Formula	Symmetry	System	Functional	Result
Ta₂Mo₃(0001) slab	R3̄m, #166	9.3 Å thick	PBEsol	density of electronic states g(E) within roughly 0.2 eV on either side of the Fermi level 1.087 states/eV per atom
PdAg₃	Pmmn, #59	-	r2SCAN+SOC	density of electronic states g(E) within roughly 0.2 eV on either side of the Fermi level 0.243 states/eV per atom
Ti4CuGa5	P4/m	(110) surface, 17.5 Å film	PBEsol	density of electronic states g(E) within roughly 0.2 eV on either side of the Fermi level 0.767 states/eV per atom
TaIr	-	thin (101)-oriented layer, ~11 Å thick ({210} of the parent cubic lattice), outermost Ir replaced by Pd	PBEsol	density of electronic states g(E) within roughly 0.2 eV on either side of the Fermi level 0.859 states/eV per atom
rutile molybdenum dioxide(110) slab	-	10.4 Å thick	HISS	density of electronic states g(E) within roughly 0.2 eV on either side of the Fermi level 0.309 states/eV per atom
HfAuN	-	thin (010)-oriented layer, film thickness ~10 Å, plane indexed on the ordered lattice, Hg replacing the outermost Au atoms	rVV10	density of electronic states g(E) within roughly 0.2 eV on either side of the Fermi level 0.209 states/eV per atom
Ba₃SnN	P6₃/mmc, #194	-	r2SCAN+SOC	density of electronic states g(E) within roughly 0.2 eV on either side of the Fermi level 0.873 states/eV per atom
ScIrCoGa	F4̄3m, #216	-	r2SCAN	density of electronic states g(E) within roughly 0.2 eV on either side of the Fermi level 0.225 states/eV per atom; ⟨vF⟩ 3.150 10⁵ m/s; polycrystalline shear modulus in the Voigt-Reuss-Hill approximation 93.04 GPa; Hill-averaged Young's modulus 239.2 GPa; C11 288.4 GPa; C12 134.5 GPa